formula; space group; case; method; remark; result
CuF2; Pbca; ε_[100] = +1%, uniaxial; LDA+U; -; net magnetization 0.00 Bohr magnetons per atom
CCrN3Ti3; Cm; ε_[001] = -1%, uniaxial; PBEsol; -; "density of states within about 0.2 eV of the Fermi energy 0.270 states/eV per atom; spin polarization near the Fermi level -51.77 %; largest on-site spin moment 1.527 μB; strain energy 1.338 meV per atom; tension-positive uniaxial stress -4.768 GPa"
InO6Sr2V; Fm-3m; -; PBEsol; doubtful; directionally averaged hole effective mass (harmonic mean) 1.187 m₀
As3BGa2; Imm2; (010) biaxial strain, ε = -2%; MACE-MPA-0 (machine-learned potential); -; average volume per atom 19.7 Å³ per atom